First-principles data

Q: What does HSE06 on r²SCAN geometries give for an O atom (bonded to 1 In and 2 Zn; 3.84 Å from the defect) at an O vacancy (charge 0; the missing O was bonded to 1 In, 1 Ga and 1 Zn; nearest metals Ga at 1.5 Å, In at 1.9 Å, Zn at 3.0 Å, Zn at 3.4 Å and Zn at 3.7 Å) in underdense amorphous InGaZnO4 of density 5.24 g/cm³ (remark: such values missed their lab check; a learned potential made the glass)?
A: The ¹⁷O quadrupolar coupling constant C_Q is 5.52 MHz.

Task: estimate the r2SCAN result for an O atom (bonded to 2 In and 2 Zn at 1.91 to 2.27 Å) in amorphous phase of In-Ga-Zn-O with 2:1:3 cation stoichiometry (quenched, defect-free, sample ID 1) (remark: such values missed their lab check; a learned potential made the glass).
Answer: ¹⁷O quadrupolar coupling constant C_Q -2.50 MHz and asymmetry parameter of the nuclear quadrupole interaction 0.82

Task: estimate the LAK on r²SCAN geometries result for an O atom (bonded to 5 Zn at 2.01 to 2.13 Å) in amorphous In-Zn oxide (In:Zn = 1:5) (defect-free, quenched sample 1) (remark: such values missed their lab check; a learned potential made the glass).
Answer: ¹⁷O quadrupolar coupling constant C_Q -1.83 MHz

Q: What does LAK on r²SCAN geometries give for an O atom (bonded to 2 In and 2 Zn; 2.94 Å from the defect) at an O vacancy holding one H (charge -1; as H on metal; the missing O was bonded to 3 In and 1 Ga; nearest metals Ga at 1.6 Å, In at 2.2 Å, In at 2.4 Å, In at 2.5 Å and Ga at 3.4 Å) in amorphous phase of In-Ga-Zn-O with 2:1:2 cation stoichiometry (remark: such values missed their lab check; a learned potential made the glass; the structure isn't a minimum in HSE06; it may ionize in a larger cell; metals trap two of the electrons, and in HSE06 such forms are almost never as stable as charge +1)?
A: The ¹⁷O quadrupolar coupling constant C_Q is -1.73 MHz.